DFT results

Crystal	Symmetry	Case	Method	Remark	Result
cristobalite-like GeSe2	I-42d	interstitial O	r2SCAN+rVV10	-	Bader charge of the O atom in charge state +2 -1.23 e; Bader charge of the O atom in charge state -2 -1.25 e
interstitial O in a stack of orthorhombic Hf0.5Zr0.5O2 between TiN(111) electrodes with 5.6 more O per nm²	-	electrode side of interface 1, 2.6 Å from the interface, 6.3×10¹³ /cm²	GGA-PBEsol	one site in one model	net Bader charge of the O atom -1.14 e
interstitial O in a stack of amorphous Al2O3 between TiN(001) electrodes with 5.2 more O per nm²	-	3.2 Å inside the electrode from interface 1, 8.6×10¹³ per cm²	HSE	one site in one model	net Bader charge of the O atom -1.21 e
O on N's site in a stack of monoclinic HfO2(001) between TiN(111) electrodes	-	0.8 Å from the electrode's outer plane at interface 1, at a site bonded to 6 Ti, 6.3×10¹³ per cm²	LAK	one site in one model; the defect moves or rebonds away from this site	net Bader charge of the O atom -1.38 e
ZnTe (zinc telluride)	-	O interstitial (O$_{i}$)	r2SCAN+rVV10	-	Bader charge of the O atom in charge state 0 -1.16 e; Bader charge of the O atom in charge state -2 -1.30 e
O on N's site in a stack of monoclinic ZrO2(010) between TiN(001) electrodes with 5.5 more O per nm²	-	interface 1, electrode-side interfacial plane, coordination 5 Ti, 9.2×10^13 cm^-2	LAK	one site in one model	net Bader charge of the O atom -1.38 e
interstitial O in a stack of amorphous HfO2 and amorphous SiO2 between TiN(001) electrodes with 1.7 more O per nm²	-	3.2 Å inside the electrode from interface 1 (with the amorphous HfO2), 8.6×10¹³ per cm²	LAK	one site in one model	net Bader charge of the O atom -1.17 e
γ-indium(II) selenide	-	O interstitial (O$_{i}$)	r2SCAN+rVV10	-	Bader charge of the O atom in charge state 0 -1.27 e
zinc-blende CdS	F-43m	O on S's site	r²SCAN	-	Bader charge of the O atom in charge state 0 -1.20 e
interstitial oxygen in a monoclinic HfO$_2$(010) stack between Mo(110) electrodes	-	electrode side of interface 1, 3.4 Å from the interface, 9.4×10¹³ /cm²	GGA-PBEsol	one site in one model	net Bader charge of the O atom -1.23 e
3C-carborundum	F$\bar{4}$3m, no. 216	O interstitial (O$_{i}$)	r²SCAN	-	Bader charge of the O atom in charge state 0 -1.49 e
O_i in the W(110)/a-SiO$_2$/W(110) stack with 1.8 excess O per nm²	-	electrode side of interface 1, 3.6 Å from the interface, 8.8×10¹³ /cm²	HSE	one site in one model	net Bader charge of the O atom -1.35 e
orthorhombic GeAsSe	Pnna, no. 52	O interstitial (O$_{i}$)	r2SCAN+rVV10	-	Bader charge of the O atom in charge state 0 -1.21 e; Bader charge of the O atom in charge state -2 -1.25 e
InAs (indium monoarsenide)	-	O atom occupying an As lattice site (OAs)	r2SCAN+rVV10	-	Bader charge of the O atom in charge state +1 -1.24 e
interstitial O in a stack of amorphous HfO2 between W(110) electrodes with 6.2 more O per nm²	-	3.4 Å inside the electrode from interface 1, 8.8×10¹³ per cm²	GGA-PBEsol	one site in one model	net Bader charge of the O atom -1.29 e
GaP (gallium monophosphide)	-	O interstitial (O$_{i}$)	r²SCAN	-	Bader charge of the O atom in charge state 0 -1.47 e; Bader charge of the O atom in charge state -2 -1.33 e
O interstitial in a stack of amorphous Ta$_2$O$_5$ between two TiN(001) electrodes	-	electrode side of interface 1, 2.2 Å from the interface, 8.6×10¹³ /cm²	LAK	one site in one model; the defect moves or rebonds away from this site	net Bader charge of the O atom -1.45 e
vacancy of Mo beside O on S's site in free-standing monolayer 2H-MoS2	-	-	HSE	such sites, shapes and spins missed their lab check	Bader net charge on oxygen in charge state -1 -1.00 e; total magnetic moment (spin only) in charge state -2 0.0 μ_B; shortest O–Mo interatomic distance at charge -2 1.87 angstrom; Bader net charge on oxygen in charge state -2 -1.00 e
clean GaN(10-10), strained by +3.0% in its plane	-	neutral O atom on N's site, 1.40 nm² cell	r2SCAN+rVV10	-	Bader charge of the O atom (in the top atomic layer) -1.33 e; Bader charge of the O atom (in the second atomic layer) -1.33 e; Bader charge of the O atom (in the third atomic layer) -1.34 e; Bader charge of the O atom (in the sixth atomic layer) -1.34 e
alpha-diarsenic tritelluride	-	O atom occupying a Te lattice site (OTe), 4i site, CN = 3 (As), mean d = 2.82 Å	r2SCAN+rVV10	-	Bader charge of the O atom in charge state 0 -1.10 e; Bader charge of the O atom in charge state -2 -1.11 e
rutile magnesium difluoride	P4$_2$/mnm, no. 136	O atom occupying a F lattice site (OF)	r²SCAN	-	Bader charge of the O atom in charge state +1 -0.23 e; Bader charge of the O atom in charge state 0 -0.88 e; Bader charge of the O atom in charge state -1 -1.66 e
cubic CaF$_2$ (calcium difluoride)	Fm$\bar{3}$m, no. 225	O interstitial (O$_{i}$)	r²SCAN	-	Bader charge of the O atom in charge state +1 -0.02 e; Bader charge of the O atom in charge state 0 -0.21 e
O interstitial in a stack of amorphous Al$_2$O$_3$ between two TaN(001) electrodes	-	electrode side of interface 1, 2.9 Å from the interface, 8.0×10¹³ /cm²	LAK	one site in one model; the defect moves or rebonds away from this site	net Bader charge of the O atom -1.37 e
cubic BN (boron nitride)	F$\bar{4}$3m, no. 216	O atom occupying a N lattice site (ON)	r²SCAN	-	Bader charge of the O atom in charge state +1 -1.57 e